First-principles data

We ran r²SCAN on a (0 1 0)-oriented surface of Ag₂AsSe₃ (space group Imm2, No. 44) (12.0 Å film) and found that its N(E) within ~0.2 eV of EF is 0.397 states/eV per atom.
We ran r²SCAN on a (0 0 1)-oriented surface of ScCo₄Sn₂Ge₄ (space group I4̄2m, No. 121) (4.1 Å film) and found that its N(E) within ~0.2 eV of EF is 0.654 states/eV per atom.
When the (100) surface of CaMg2Cu2 (space group I4/mmm) (8.3 Å film) is calculated with r²SCAN (remark: doubtful), the N(E) within ~0.2 eV of EF is 0.504 states/eV per atom.
We ran r²SCAN on a (101̄0)-oriented surface of YAuIn (space group P6̄2m, No. 189) (6.6 Å film) (remark: doubtful) and found that its N(E) within ~0.2 eV of EF is 1.102 states/eV per atom.
We ran HSE on a (100)-oriented film of Au₂InSn (about 8 Å thick ({11-20} on the underlying hexagonal axes), with Bi for the outermost In) and found that its N(E) within ~0.2 eV of EF is 0.325 states/eV per atom.
We ran GGA-PBEsol on a (112̄0)-oriented surface of Y₃N₂ (space group R3̄m, No. 166) (6.9 Å film) and found that its N(E) within ~0.2 eV of EF is 0.638 states/eV per atom.
When a (1 0 1)-oriented surface of U₂O₂Te (space group I4/mmm, No. 139) (11.1 Å film) is calculated with r²SCAN (remark: doubtful), the N(E) within ~0.2 eV of EF is 0.611 states/eV per atom and the spin polarisation in the vicinity of the Fermi level is 99.96 %.
When the (100) surface of Mg4Zr5 (space group I4/mmm) (14.1 Å film) is calculated with HSE, the N(E) within ~0.2 eV of EF is 0.818 states/eV per atom.
When a (112̄0)-oriented surface of La₂GaTe (space group R3̄m, No. 166) (6.5 Å film) is calculated with GGA-PBEsol, the N(E) within ~0.2 eV of EF is 0.843 states/eV per atom.
When a (100) film of ScZrIn (about 8 Å thick, with Pb for the outermost In) is calculated with GGA-PBEsol (remark: doubtful), the N(E) within ~0.2 eV of EF is 1.136 states/eV per atom.
We ran GGA-PBEsol on the (100) surface of ZrIn2Al (space group I4/mmm) (6.2 Å film) and found that its N(E) within ~0.2 eV of EF is 0.701 states/eV per atom.
We ran vdW-DF3-opt1 on a (101̄0)-oriented surface of HfIrIn (space group P6̄2m, No. 189) (15.5 Å film) and found that its N(E) within ~0.2 eV of EF is 0.583 states/eV per atom.